DFT results

optB88-vdW run on Al3Sb2Bi (I-4m2) finished: bulk modulus K = 46 GPa
rigid-ion Morse (force field) run on ordered Ba0.5Ca0.5TiO3 (#123), ε_biax = +2.4% in the (110) plane, all other strains zero finished: E_strained − E_unstrained = 16.50 meV atom⁻¹, average in-plane stress (tensile positive) = 8.586 GPa